DFT results

Ti4N5 (space group No. 87) was studied in GGA-PBEsol (remark: without LO-TO splitting), where its maximum zone-center phonon frequency (no LO-TO splitting) equals 635 cm⁻¹.
ScRhPt2 (space group No. 123) (+2% uniaxial deformation along [100], cell otherwise fixed) was studied in GGA-PBEsol (remark: without LO-TO splitting), where its maximum zone-center phonon frequency (no LO-TO splitting) equals 237 cm⁻¹.